DFT results

| compound | symmetry | method | magnetic moment [μB/atom] |
|---|---|---|---|
| Cs5BiSnTe3 | P1 | HSE06 hybrid DFT | 0.0 |
| AlPO4 | Cmcm | PBE0 | 0.0 |
| La2MgAs2 | P4/mbm | r2SCAN meta-GGA | 0.0 |
| K3TcNCl4 | P4/mmm | r2SCAN+rVV10 | 0.0 |